First-principles data

Sr3Fe2O5 in Immm was studied in r2SCAN+U, where its modulus of rigidity (G) equals 61 GPa and its Young's modulus equals 154 GPa.

SrAu2Cd5 in Immm was studied in DFT-r2SCAN, where its modulus of rigidity (G) equals 16 GPa and its Young's modulus equals 45 GPa.